Calculated properties

DFT (PBEsol) gives the band of the bend of OH bonded to Si (mixed with the Si-O stretch of OH bonded to Si; the higher in wavenumber of 2 such; one mode per cell) at the reacting site after the step O-H* + HfCl4 → O-HfCl3* + HCl on α-quartz SiO2(10-10) with 7.6 vicinal silanols per nm² (1.3 nm² cell) (remark: not checked against measurements; the product may have lower forms; rough, from few k-points) an infrared intensity (per cell, summed over both in-plane directions) of 29 km/mol.